First-principles data

Crystal; Space group; System; Functional; Remark; Result
CaLaZnSbO6; Cm; -; GGA-PBEsol; without LO-TO splitting; highest Γ-point phonon frequency 681 1/cm
TiVCo2P2; P-4m2, No. 115; -; GGA-PBEsol; -; cell volume per atom 12.8 Å3/atom
diyttrium carbide; Cmcm, No. 63; -; DFT-LDA; -; D(E) averaged from about 0.2 eV below to about 0.2 eV above EF 0.967 states/eV per atom
TaPt8; I4/mmm, No. 139; -; rev-vdW-DF2; doubtful: it includes the strain energy of another functional's geometry; ΔEf -0.43 eV atom⁻¹
Fr3LuF6; I4/m; -; BEEF-vdW; -; calculated smallest direct gap 5.358 eV
CdHgZn4Se2Te4; C2, No. 5; -; GGA-PBEsol; -; cell volume per atom 28.0 Å3/atom
ZrMo3CN3; Amm2, No. 38; -; TM; -; calculated VBM–CBM gap 0.00 eV
CsAuCl6; R-3; -; GGA-PBEsol; doubtful; "average electronic part of the relative permittivity 4.524; n∞ (orientational average) 2.127"
Ca2Co4B4ON; Cmmm, No. 65; -; PBEsol+DMFT; -; "largest local d moment surviving at long times in the paramagnet 0.183 Bohr magnetons; largest instantaneous d-shell magnetic moment 1.405 Bohr magnetons; ratio of the quasiparticle effective mass to the band mass 1.437"
Fr2CsAgF6; Fm-3m; -; r²SCAN; -; cell volume per atom 22.6 Å3/atom
LaHBrI; R3m, No. 160; -; r2SCAN+D3(BJ); -; lowest zone-center optical phonon frequency (negative if imaginary) 81.22 1/cm
Sn3Ge3Se2Te4; Cm, No. 8; at 6 GPa; r2SCAN+rVV10; -; lowest zone-center optical phonon frequency (negative if imaginary) 50.65 1/cm
Ga2GeTe; I-42d, No. 122; at 4 GPa; MS2; -; cell volume per atom 24.8 Å3/atom
ordered TiS0.5Se1.5; Pm, No. 6; -3% uniaxial strain along [100]; PBEsol+DMFT; -; calculated VBM–CBM gap 0.00 eV
Ta5NbTe6; P-62m, No. 189; -; r²SCAN; -; "D(E) averaged from about 0.4 eV below to about 0.4 eV above EF 0.649 states/eV per atom; highest Gamma-point phonon wavenumber of the calculated cell 217.8 1/cm; energy of mixing ΔE_mix (reference states: NbTe and TaTe, both in space group P-6m2) -3.243 meV/atom"
half-Heusler TiPtSn; F-43m; -; GGA-PBEsol; -; B0 152 GPa